First-principles data

| Formula | Symmetry | Case | Functional | Remark | Result |
|---|---|---|---|---|---|
| SnCa2Sb | Amm2 | +1.6% biaxial strain in the (010) plane | MACE-MPA-0 (machine-learned potential) | - | energy relative to the unstrained cell 3.342 meV/atom; mean in-plane stress, positive in tension 1.071 GPa |
| ordered W0.5Mo0.5Se2 | P-3m1 | -0.5% uniaxial strain along [11-20] | GFN1-xTB (tight binding) | - | energy relative to the unstrained cell 0.224 meV/atom; uniaxial stress, positive in tension -0.748 GPa |
| ZnGeN2 | R3m | +1.6% biaxial strain in the (0001) plane, other dimensions held | PW91 | - | energy relative to the unstrained cell 6.760 meV/atom; mean in-plane stress, positive in tension 5.369 GPa |
| ordered Sc0.5Al0.5N | P4/mmm | +1.6% biaxial strain in the (100) plane, other dimensions held | r²SCAN+D3(BJ) | - | energy relative to the unstrained cell 9.313 meV/atom; mean in-plane stress, positive in tension 9.108 GPa |
| Ba3B2As4 | P2_12_12_1 | +1% biaxial strain in the (010) plane | SevenNet-l3i5+D3(BJ) (machine-learned potential) | - | energy relative to the unstrained cell 0.801 meV/atom; mean in-plane stress, positive in tension 0.384 GPa |
| MoSe2 | - | two-dimensional (2D) nanosheet, +0.5% biaxial strain in its plane | MACE-MPA-0+D3(BJ) (machine-learned potential) | - | energy relative to the unstrained cell 0.655 meV/atom; mean in-plane stress, positive in tension 0.662 N/m |
| Mo3TaS8 | Imm2 | -0.5% uniaxial strain along [001] | vdW-DF | - | energy relative to the unstrained cell 0.269 meV/atom; uniaxial stress, positive in tension -0.840 GPa |
| Hf2Sn2Se3S5 | Cm | +3% shear strain between [010] and [100] | PBE+D3(BJ) | - | energy relative to the unstrained cell 2.147 meV/atom; shear stress 0.985 GPa |
| ordered Si0.5Ge0.5 | Cm | +1.2% uniaxial strain along [010] | Tersoff (force field) | - | energy relative to the unstrained cell 1.389 meV/atom; uniaxial stress, positive in tension 1.742 GPa |
| ordered Sn0.125Si0.875 | P3m1 | +2% biaxial strain in the (0001) plane | GFN1-xTB (tight binding) | - | energy relative to the unstrained cell 8.291 meV/atom; mean in-plane stress, positive in tension 2.882 GPa |
| Sn2InCuP4 | I-4 | +1.2% uniaxial strain along [001] | PET-MAD-S 1.6 (machine-learned potential) | - | energy relative to the unstrained cell 0.613 meV/atom; uniaxial stress, positive in tension 0.697 GPa |
| In2Te5 | I4/m | +2.25% uniaxial strain along [001] | DFT-PBEsol | - | energy relative to the unstrained cell 2.581 meV/atom; uniaxial stress, positive in tension 1.106 GPa |
| Ge2Si | P3m1 | +4.5% biaxial strain in the (0001) plane | rev-vdW-DF2 | - | energy relative to the unstrained cell 41.78 meV/atom; mean in-plane stress, positive in tension 5.908 GPa |
| Hf2TiSe3Te3 | - | sheet, +0.5% biaxial strain in its plane | PET-OMAD-S (machine-learned potential) | - | energy relative to the unstrained cell 0.362 meV/atom; mean in-plane stress, positive in tension 0.290 N/m |
| cubic Laves phase Co2Hf | - | +3% uniaxial strain along [001] | PET-OMat-S (machine-learned potential) | - | energy relative to the unstrained cell 5.731 meV/atom; uniaxial stress, positive in tension 4.461 GPa |
| ordered In0.2Ga0.4Al0.4P | R3m | +1.5% biaxial strain in the (11-20) plane | PET-MAD-S 1.6 (machine-learned potential) | - | energy relative to the unstrained cell 4.878 meV/atom; mean in-plane stress, positive in tension 2.370 GPa |
| beta-Si3N4 | - | -2% biaxial strain in the (0001) plane | DFT-PBEsol | doubtful | energy relative to the unstrained cell 14.89 meV/atom |
| TiWHf2O8 | Pm | -2.4% biaxial strain in the (001) plane, other dimensions held | PET-OMat-S (machine-learned potential) | - | energy relative to the unstrained cell 23.09 meV/atom; mean in-plane stress, positive in tension -13.27 GPa |
| spinel Ni2ZnO4 | - | +1.2% biaxial strain in the (111) plane | MACE-MPA-0 (machine-learned potential) | - | energy relative to the unstrained cell 2.661 meV/atom; mean in-plane stress, positive in tension 3.466 GPa |
| Li4PCl | R-3m | -1% biaxial strain in the (0001) plane | DFT (LDA) | - | energy relative to the unstrained cell 0.949 meV/atom; mean in-plane stress, positive in tension -0.900 GPa |
| TiSrO3 | Amm2 | +3% uniaxial strain along [001] | DFT-PBE | - | energy relative to the unstrained cell 5.043 meV/atom; uniaxial stress, positive in tension 4.335 GPa |
| Fe4Co | Fmmm | +3% uniaxial strain along [100], other dimensions held | MEAM (force field) | - | energy relative to the unstrained cell 7.223 meV/atom; uniaxial stress, positive in tension 6.412 GPa |
| Cd6S3Se2Te | Cm | -1% uniaxial strain along [001] | PET-OMat-S (machine-learned potential) | - | energy relative to the unstrained cell 0.356 meV/atom; uniaxial stress, positive in tension -0.389 GPa |
| Ga2Pd2Sm | I4/mmm | -0.8% uniaxial strain along [100] | MACE-MPA-0 (machine-learned potential) | - | energy relative to the unstrained cell 0.163 meV/atom; uniaxial stress, positive in tension -0.331 GPa |
| ordered ZnS0.5Se0.5 | P-4m2 | -1.5% biaxial strain in the (100) plane | DFT-PBEsol | - | energy relative to the unstrained cell 4.111 meV/atom; mean in-plane stress, positive in tension -2.006 GPa |
| ordered Cs2Hf0.5Zr0.5I6 | R-3m | +1% biaxial strain in the (10-10) plane | DFT-PBEsol | - | energy relative to the unstrained cell 0.545 meV/atom; mean in-plane stress, positive in tension 0.199 GPa |
| diamond (C) | - | +1% biaxial strain in the (110) plane | DFT-r2SCAN | - | energy relative to the unstrained cell 4.240 meV/atom; mean in-plane stress, positive in tension 12.18 GPa |
| ordered In0.5Ga0.5S0.5Te0.5 | Pm | +2.4% biaxial strain in the (001) plane, other dimensions held | MACE-MPA-0 (machine-learned potential) | - | energy relative to the unstrained cell 4.103 meV/atom; mean in-plane stress, positive in tension 0.957 GPa |
| InBr | Cmcm | -2% uniaxial strain along [100] | DFT (LDA) | - | energy relative to the unstrained cell 0.684 meV/atom; uniaxial stress, positive in tension -0.320 GPa |
| ordered LiTa0.5Nb0.5S3 | R-3 | -0.5% uniaxial strain along [0001] | SevenNet-0 (machine-learned potential) | - | energy relative to the unstrained cell 0.144 meV/atom; uniaxial stress, positive in tension -0.483 GPa |
| ordered ZnSe0.5Te0.5 | R3m | +1.2% biaxial strain in the (0001) plane | Stillinger-Weber (force field) | - | energy relative to the unstrained cell 3.357 meV/atom; mean in-plane stress, positive in tension 1.663 GPa |
| YLuO3 | P3m1 | -0.5% uniaxial strain along [11-20] | DFT-PBEsol | - | energy relative to the unstrained cell 0.066 meV/atom; uniaxial stress, positive in tension -0.341 GPa |